| crystal | symmetry | method | remark | volumetric mass density [g/cm^3] |
|---|---|---|---|---|
| Pd6Zn | #166 | r2SCAN meta-GGA | elastically unstable | 11.3 |